Computed values

When ZrTiSi4 (F222) (+2.4% uniaxial strain along [100]) is calculated with DFT (LDA), the density of states within about 0.2 eV of the Fermi level is 0.359 states/eV per atom. When Hf2ZrCr2N5 (R3m) ((0001) biaxial strain, ε = +1.5%) is calculated with TPSS, the density of states within about 0.2 eV of the Fermi level is 0.256 states/eV per atom, the spin polarisation near the Fermi level is -33.26 % and the largest spin moment on one atom is 2.435 μB. We ran SCAN on Mn2CoAuSb2 (R3m) and found that its density of states within about 0.2 eV of the Fermi level is 0.377 states/eV per atom, its spin polarisation near the Fermi level is 54.96 % and its largest spin moment on one atom is 4.104 μB. We ran GFN1-xTB (tight binding) on Nb2Se5 (I4/mmm) (under 3 GPa pressure) (remark: doubtful: it relaxed to a cell whose proportions differ from the given one's by over 8%) and found that its density of states within about 0.2 eV of the Fermi level is 0.850 states/eV per atom. When Th3Si2 (P4/mbm) ((100) biaxial strain, ε = -2%) is calculated with r2SCAN+SOC, the density of states within about 0.2 eV of the Fermi level is 0.723 states/eV per atom. We ran DFT-PBE on Pb2Ru2O5 (P4/mmm) and found that its density of states within about 0.2 eV of the Fermi level is 0.775 states/eV per atom. When Ba2N (R-3m) is calculated with DFT (r2SCAN), the density of states within about 0.2 eV of the Fermi level is 0.555 states/eV per atom and the mean Fermi velocity is 3.012 10⁵ m/s. We ran DFT (r2SCAN) on a nanosheet of NbMoTe4 and found that its density of states within about 0.2 eV of the Fermi level is 0.311 states/eV per atom. When SrGa2In2 (Imm2) (biaxially strained by -2.4% in the (010) plane, cell otherwise fixed) is calculated with DFT-PBE, the density of states within about 0.2 eV of the Fermi level is 0.296 states/eV per atom, the energy relative to the unstrained cell is 9.522 meV/atom and the mean in-plane stress, positive in tension is -2.507 GPa. When Fe5Pd2PtNi2 (P4mm) (using the Fe5Co2PtNi2 cell parameters) is calculated with DFT (r2SCAN), the density of states within about 0.2 eV of the Fermi level is 0.864 states/eV per atom, the spin polarisation near the Fermi level is -73.31 % and the largest spin moment on one atom is 3.221 μB. We ran DFT (LDA) on BiVS4 (P-6m2) (+0.8% uniaxial strain along [11-20]) and found that its density of states within about 0.2 eV of the Fermi level is 0.794 states/eV per atom, its spin polarisation near the Fermi level is -27.97 % and its largest spin moment on one atom is 0.599 μB. When Ba2FeNbO6 (P4/mmm) is calculated with DFT-PBE (remark: not the ground state), the density of states within about 0.2 eV of the Fermi level is 0.261 states/eV per atom, the spin polarisation near the Fermi level is -44.67 % and the largest spin moment on one atom is 3.350 μB.